VAgLi2Cl6 [#146] was studied in r²SCAN+U, where its calculated bandgap energy equals 1.22 eV.

Within HSE06, CrFeCsCl6 [#5] is found to have a largest unsigned sphere-projected magnetic moment among iron sites of 3.61 μB and a largest unsigned sphere-projected magnetic moment among chromium sites of 2.77 μB.

Within r²SCAN, CaPu(BO3)2 [R-3] is found to have a site-resolved magnetic moment (Pu) of 3.61 μB.

Within r²SCAN, PuNpK2N4 [#10] is found to have a NN Np–N separation of 2.13 Å, a NN Pu–N separation of 2.33 Å and a NN K–N separation of 2.89 Å.

Within r²SCAN+rVV10, CoY6Te2 [#38] is found to have an Y 4d partial density of states at the Fermi level per eV per Y atom of 0.93, a Co 3d partial density of states at the Fermi level per eV per Co atom of 0.51, a Te 5s partial density of states at the Fermi level per eV per Te atom of 0.008 and a Te 5p partial density of states at the Fermi level per eV per Te atom of 0.061.

ZnSe [R3m] was studied in r²SCAN, where its Zn 3d electron count per atom (filled states) equals 10, its normalized first moment of the occupied Zn 3d projected density of states about the VBM equals -6.43 eV, its Se 4p electron count per atom (filled states) equals 5.2 and its normalized first moment of the occupied Se 4p projected density of states about the VBM equals -2.50 eV.

Within HSE06, Ac3NaS4 [#221] is found to have a calculated energy gap including spin-orbit interaction of 0.00 eV.

TmTl [Pm-3m] was studied in r²SCAN, where its DOS at the Fermi level (SOC included) equals 0.73 per eV per atom.

Within r²SCAN+U shifted to the HSE06 gap, TaMn2Sr3O9 [#164] is found to have a n_o(589 nm) of 2.78 and an index of refraction along c at a wavelength of 589 nm of 2.56.

AgCaP [#62] was studied in r²SCAN, where its second-order elastic constant C44 equals 50.1 GPa, its second-order elastic constant C55 equals 39.4 GPa and its second-order elastic constant C66 equals 43.7 GPa.

WTe3O12 [#2] was studied in HSE06, where its calculated energy gap including spin-orbit interaction equals 3.52 eV.

TcLi4H5 [#87] was studied in r²SCAN, where its NN Tc–H separation equals 1.79 Å and its NN Li–H separation equals 1.92 Å.